Simulation summary

amorphous SiO₂ surface bearing 4.1 OH groups per nm², reaction Mo(CO)6 → Mo(CO)5* + CO at a full inhibitor layer of 2,2,6,6-tetramethyl-3,5-heptanedione (enol) (bound by Hthd + OH* → C11H19O2* + H2O; 1.4 per nm²), surface cell area 1.45 nm², p = 10 Pa | transition-state theory on ωB97M-V//r2SCAN+rVV10 (remark: not checked against measurements; one patch of a glass that a learned potential made; the reference layer relaxed to a lower form; the separated products may be too high; the slab has a lower form; with estimated vibrations) | EA (Arrhenius) for volatile product desorption at 250 °C: 0.12 eV | base-10 logarithm of the product desorption rate constant in s⁻¹ at 250 °C: 12.4